PET-OMat-S (machine-learned potential) run on Zn2AsBr in P3m1, trigonal finished: bulk modulus = 18 GPa
rev-vdW-DF2 run on InAu3O2 in Pmma, +2.25% uniaxial strain along [001] finished: density of states within about 0.4 eV of the Fermi level = 0.189 states/eV per atom
DFT-r2SCAN run on Hf2Zr3N5 in R-3m finished: calculated band gap = 0.00 eV
DFT (LDA) run on PbTiO3 in P4mm, tetragonal finished: calculated smallest direct gap = 1.804 eV
DFT (LDA) run on NaAg2PS4 in I-42m, tetragonal finished: volume = 20.9 Å³/atom
DFT-PBE run on LiGaS2 in P3m1 (remark: without LO-TO splitting) finished: top optical phonon = 451 cm-1
rev-vdW-DF2 run on ordered MoSe0.25Te1.75 in P3m1, trigonal, (0001) in-plane biaxial strain of +0.5% finished: lattice constant a = 3.522 Å, lattice constant c = 27.79 Å, density = 7.540 g/cm³, mean distance to the nearest neighbour = 2.705 Å, shortest distance from Te to its first shell of neighbours = 2.728 Å, longest distance from Te to its first shell of neighbours = 2.738 Å
DFT-PBE run on Tc2N in P63/mmc, hexagonal finished: density = 10.31 g/cm³, mean distance to the nearest neighbour = 2.141 Å, lattice constant a = 2.832 Å, lattice constant c = 9.725 Å, mean distance from the Tc site to its 3 nearest neighbours = 2.141 Å
rVV10 run on Cs2Se in P63/mmc, hexagonal, at 1 GPa (remark: doubtful) finished: hole mass (harmonic mean over directions) = 0.791 m_e
DFT-PBE run on RhCo2Ni in Pmm2, orthorhombic, uniaxial [010] strain of +2.4% finished: calculated band gap = 0.00 eV
TPSS run on Pb3C2Ge in P3m1 finished: density of states within about 0.2 eV of the Fermi level = 0.238 states/eV per atom
revPBE run on La3LiAu2O6 in C2/m, monoclinic finished: volume = 19.9 Å³/atom
DFT-PBE run on w-AlN finished: elastic Debye temperature = 924.4 K; vs observed: Debye temperature = 1150 K (298 K)
DFT-r2SCAN run on In4P2AsSb in P-42m, tetragonal finished: calculated band gap = 0.17 eV
rigid-ion Morse (force field) run on NiAl2O4 in Fd-3m, cubic finished: bulk modulus = 223 GPa
DFT (LDA) run on CuGaPCl in Pmm2, orthorhombic (remark: doubtful: it includes the strain energy of another functional's geometry) finished: energy of formation = -0.19 eV/atom
GFN1-xTB (tight binding) run on CoNi3Si8 in Pmmm, orthorhombic, (001) in-plane biaxial strain of -0.75% finished: volume = 14.5 Å³/atom
DFT (LDA) run on VS2, 2D sheet, constrained to the WS2 lattice finished: calculated band gap = 0.00 eV
SevenNet-l3i5 (machine-learned potential) run on ZrWMo2N4 in P-3m1, trigonal finished: elastic constant C44 = 101.3 GPa, Poisson's ratio (Hill average) = 0.385, longitudinal speed of sound in a polycrystal = 7.228 km/s, transverse speed of sound in a polycrystal = 3.123 km/s, elastic Debye temperature = 475.0 K
GW (G₀W₀@PBE) run on cubic Na3SbS4, uniaxial [111] strain of +1% finished: calculated smallest direct gap = 3.396 eV
DFT-PBEsol run on Y2Ga2AlN5 in R-3m, rhombohedral, constrained to the Y2Sc2AlN5 lattice finished: calculated smallest direct gap = 1.431 eV
DFT-PBEsol run on Ga2Al3NP4 in Cm, monoclinic, (100) in-plane biaxial strain of -1% finished: lattice constant a = 12.31 Å, lattice constant b = 3.669 Å, lattice constant c = 9.014 Å, density = 3.367 g/cm³, mean distance to the nearest neighbour = 2.176 Å, shortest distance from N to its first shell of neighbours = 1.915 Å
RPBE run on LiMo3S6 in P-3m1 (remark: doubtful: it includes the strain energy of another functional's geometry) finished: energy of formation = -0.55 eV/atom
PBE+D3(BJ) run on TaIrS4 in Pmn21, orthorhombic, (001) in-plane biaxial strain of -0.8% finished: calculated smallest direct gap = 0.273 eV